DFT results

(11-20)-oriented AlHfNiPd surface [#187], thickness t = 6.2 Å by DFT (r2SCAN) → workfunction 4.45 eV
CdMgSSe [#26], S-site Bi (Bi_S), 1/8 substitution by hybrid DFT (HSE06) → computed occupied-unoccupied gap 0.978 eV, total spin moment ms of the cell 1 Bohr magnetons, maximum site-projected spin moment 0.337 Bohr magnetons
K2MoO2S2 [C2/c], neutral O vacancy, 28-atom cell, from the pure elements by DFT (PBEsol) → energy of formation 4.24 eV
AsP5 [Cm] by sX-LDA → computed Eg 0.55 eV
(100)-oriented AgAsO4Zn surface [#82], thickness t = 5.0 Å by r2SCAN+rVV10 → computed Eg 2.70 eV
Al8Ca3Y [#156], Ca-site Sc (Sc_Ca) (next to 12 Al and 4 Ca), 1/9 substitution by hybrid DFT (HSE06) → electronic DOS in a window of about ±0.4 eV centered on the Fermi energy 0.447 states/eV per atom
AgFeI4 [#82] by DFT (LDA) (remark: not the ground state; doubtful: the moment doesn't fit the electron count, so bands are partly filled on this k-mesh) → maximum site-projected spin moment 3.342 Bohr magnetons
(010)-oriented B2Ir3 surface [#43], thickness t = 12.0 Å by DFT (r2SCAN) → mean NN distance 2.095 Å, film thickness measured between the outermost atomic centers 10.90 Å, minimum interatomic distance 2.035 Å
MgMnAu2, (110) film, about 9 Å thick by DFT (PBEsol) → lattice parameter a 4.521 Å, length of lattice vector b 6.393 Å, mean NN distance 2.727 Å, geometric thickness (center to center of the outermost atoms) 6.960 Å
Hf3MgPd4 [#123] by AM05 → electronic DOS in a window of about ±0.4 eV centered on the Fermi energy 0.832 states/eV per atom
AgIn3Ti12 [#123], neutral Ti-site vacancy (V_Ti) (site 1 of 5), relative to the pure elements, supercell of 32 atoms by DFT (r2SCAN) → energy of formation 1.53 eV
(100)-oriented OPdSc3 surface [#140], thickness t = 6.0 Å by hybrid DFT (HSE06) → electronic DOS in a window of about ±0.2 eV centered on the Fermi energy 0.580 states/eV per atom
TaW3Co6 [P1] by DFT (r2SCAN) → cell volume per atom 12.5 Å³ per atom
AlMoTaTi [#99] by DFT (PBEsol) → electronic DOS in a window of about ±0.2 eV centered on the Fermi energy 0.519 states/eV per atom, mean Fermi velocity ⟨vF⟩ 3.000 10⁵ m/s, VRH shear modulus G 78.98 GPa, polycrystalline Young's modulus (Hill) 205.0 GPa, C11 276.3 GPa, C12 127.0 GPa
(11-20)-oriented Cd2Th surface [#191], thickness t = 5.0 Å by PET-OMat-S (machine-learned potential) → surface formation energy 0.81 J m⁻²
Ag2CoF7Sc [#74] by r2SCANh (remark: not the ground state) → maximum site-projected spin moment 2.693 Bohr magnetons
(10-10)-oriented Ag2CoCu3 surface [#164], thickness t = 9.2 Å by DFT (LDA) (remark: doubtful: it includes the strain energy of another functional's geometry) → surface formation energy 1.64 J m⁻²
CuFePd3 [#63] by PET-OMat-S (machine-learned potential) → VRH shear modulus G 59.56 GPa, polycrystalline Young's modulus (Hill) 158.1 GPa, νH 0.327, isotropic aggregate VP 4.744 km s⁻¹, polycrystalline transverse sound velocity 2.403 km s⁻¹, Debye characteristic temperature from elastic data 331.8 K
(010)-oriented double perovskite La2LiO6Re surface, thickness t = 8.5 Å by DFT (r2SCAN) → computed Eg 0.38 eV
Co2HfSi2 [#139], Co-site Ga (Ga_Co), 1/10 substitution by BEEF-vdW → electronic DOS in a window of about ±0.4 eV centered on the Fermi energy 0.583 states/eV per atom
Ag3Ba2GaIn4 [#115], neutral Ba-site vacancy (V_Ba), relative to the pure elements, supercell of 30 atoms by PET-MAD-S 1.6 (machine-learned potential) → energy of formation 3.53 eV
Zn5SSe2Te2 [I-4m2], (100) surface, 6.1 Å film by DFT (PBEsol) → ionization energy 5.15 eV
Cu2ZnSiS4 [Pmn21], Ga substituting for Si, 1 in 4 by DFT (r2SCAN) → computed largest energy gap near the Fermi level 1.807 eV, computed occupied-unoccupied gap 0.000 eV [lab value: undoped Cu2ZnSiS4 (orthorhombic, wurtzite-derived, Pmn21): band gap = 3.04 eV]
Ga4S2SeTe [#6] by HISS → computed lowest direct bandgap 2.192 eV, directionally averaged hole effective mass (harmonic mean) 0.432 m₀
Cu2GeHgS3Se [#8] by DFT (PBEsol) → bulk modulus B 76 GPa
Hf2PtS3Se3, neutral S-site vacancy (V_S) (site 2 of 3) in a sheet, simulation box of 27 atoms by HISS+SOC (remark: doubtful) → ionization energy 6.34 eV
Ruddlesden-Popper Ba2ZrO4 [I4/mmm], Sr substituting for Zr, 1 in 5 by r2SCAN+rVV10 → total spin moment ms of the cell 2 Bohr magnetons, maximum site-projected spin moment 0.446 Bohr magnetons
B2Ba2O6Sr [#12], neutral interstitial Cu (Cu_i), relative to the pure elements, supercell of 33 atoms by DFT (r2SCAN) → energy of formation 4.64 eV
CrMn4Ti3 [#229] by mTASK (remark: doubtful) → magnetic moment per atom 1.29 μB per atom
MgScAu4Al2 [R-3m], neutral Al-on-Au antisite (next to 4 Al, 6 Au, 3 Mg and 1 Sc), 32-atom cell, from the pure elements by hybrid DFT (HSE06) (remark: doubtful: it includes the strain energy of another functional's geometry) → energy of formation 0.81 eV
KNa4I5 [Immm], (100) surface, 6.9 Å film by r2SCAN+D3(BJ)-ATM → EA 1.92 eV
GaNi8Pt2 [#12] by MACE-MPA-0 (machine-learned potential) → VRH shear modulus G 77.34 GPa, polycrystalline Young's modulus (Hill) 205.5 GPa, νH 0.329, isotropic aggregate VP 5.107 km s⁻¹, polycrystalline transverse sound velocity 2.579 km s⁻¹, Debye characteristic temperature from elastic data 375.3 K